Computed values

Compound  Space group  Theory  Result
LaTeCl  #62  HSE06+D3  calculated minimum direct band gap 1.42 eV; crystallographic density D_x 6.20 g/cc; energy above the convex hull of competing phases -29 meV atom⁻¹
(10-12)-oriented Ta2Hf surface  #194  r2SCAN  vacuum work function 3.70 eV
Sc2AsTe  #194  PBEsol  room-temperature resistivity 24.6 μΩ·cm
SrGd2Se4  I-42d  HSE06  calculated minimum direct band gap 2.57 eV